## BiSb2Te3 in P-3m1
r²SCAN+rVV10 results
transmittance of daylight through a film 10 nm thick: 7 %
plasmonic quality −ε1/ε2 at 1550 nm: 0.00
reflectance at 1550 nm: 57 %
contrast of the reflectance between polarisations at 1550 nm: 2 points

## tetragonal SnMoO₄ in I4₁md, no. 109
DFT (r2SCAN) results
transmittance of daylight through a film 10 nm thick: 95 %
plasmonic quality −ε1/ε2 at 633 nm: 0.00
reflectance at 633 nm: 10 %
contrast of the reflectance between polarisations at 633 nm: 8 points
mean ε2 of the transitions between bands from 800 to 2500 nm: 6.0
mean absorption of a small sphere in water from 700 to 1350 nm: 11.2 μm² per μm³

## orthorhombic ZrTe₅ in Cmcm, no. 63
DFT (r2SCAN) results
transmittance of daylight through a film 10 nm thick: 41 %
plasmonic quality −ε1/ε2 at 633 nm: 0.00
reflectance at 633 nm: 46 %
contrast of the reflectance between polarisations at 633 nm: 25 points

## rhombohedral AgBiTe₂ in R3̄m, no. 166
DFT (r2SCAN) results
transmittance of daylight through a film 10 nm thick: 5 %
plasmonic quality −ε1/ε2 at 633 nm: 0.00
reflectance at 633 nm: 74 %
contrast of the reflectance between polarisations at 633 nm: 4 points

## Ca2IrO4 in P-62m
DFT (r2SCAN) results
transmittance of daylight through a film 10 nm thick: 87 %
plasmonic quality −ε1/ε2 at 633 nm: 0.00
reflectance at 633 nm: 15 %
contrast of the reflectance between polarisations at 633 nm: 3 points
mean ε2 of the transitions between bands from 800 to 2500 nm: 2.0
mean absorption of a small sphere in water from 700 to 1350 nm: 2.61 μm² per μm³

## hexagonal LaAuSn in P6₃mc, no. 186
DFT (r2SCAN) results
transmittance of daylight through a film 10 nm thick: 27 %
plasmonic quality −ε1/ε2 at 633 nm: 0.33
reflectance at 633 nm: 63 %
contrast of the reflectance between polarisations at 633 nm: 18 points

## cubic Ga₄Bi₃As in P4̄3m, no. 215
r²SCAN+rVV10 results
transmittance of daylight through a film 10 nm thick: 33 %
plasmonic quality −ε1/ε2 at 532 nm: 0.00
reflectance at 532 nm: 40 %
contrast of the reflectance between polarisations at 532 nm: 0 points

## tetragonal Rh₂MoO₆ in P4₂/mnm, no. 136
DFT (r2SCAN) results
transmittance of daylight through a film 10 nm thick: 39 %
plasmonic quality −ε1/ε2 at 633 nm: 0.00
reflectance at 633 nm: 49 %
contrast of the reflectance between polarisations at 633 nm: 4 points
redness a* less yellowness b*: -7.6

## trigonal Sb₄SiSe₄ in P3̄m1, no. 164
r²SCAN+D4 results
transmittance of daylight through a film 10 nm thick: 12 %
width of the hyperbolic range of photon energy: 0.00 eV
chroma C*: 3
lightness L*: 82
redness a*: -2
yellowness b*: 3

## monoclinic Ca₈Mn₃N₈ in C2/m, no. 12
DFT (r2SCAN) results
transmittance of daylight through a film 10 nm thick: 63 %
plasmonic quality −ε1/ε2 at 633 nm: 0.00
reflectance at 633 nm: 24 %
contrast of the reflectance between polarisations at 633 nm: 6 points
mean ε2 of the transitions between bands from 800 to 2500 nm: 2.6
mean absorption of a small sphere in water from 700 to 1350 nm: 3.8 μm² per μm³

## Hg2SnSiAs4 in I-4
DFT (r2SCAN) results
transmittance of daylight through a film 10 nm thick: 33 %
plasmonic quality −ε1/ε2 at 800 nm: 0.00
reflectance at 800 nm: 49 %
contrast of the reflectance between polarisations at 800 nm: 1 points

## cubic Y₃AlC in Pm3̄m, no. 221
DFT (r2SCAN) results
transmittance of daylight through a film 10 nm thick: 24 %
plasmonic quality −ε1/ε2 at 633 nm: 0.00
reflectance at 633 nm: 43 %
contrast of the reflectance between polarisations at 633 nm: 0 points
mean ε2 of the transitions between bands from 800 to 2500 nm: 17.4
mean absorption of a small sphere in water from 700 to 1350 nm: 4.85 μm² per μm³